diamond-cubic Ge [Fd-3m], In on Ge's site next to S on Ge's site, at the measured lattice, charge +1, atom: S with 3 Ge at 2.46 to 2.47 Å and 1 In at 2.68 Å, part of the defect; r2SCAN ΔSCF (remark: such values missed their lab check, which had only other elements; one k-point can split like atoms by about 0.3 eV); initial-state part of the S 2p shift (relative to S on Ge's site at charge 0) 0.85 eV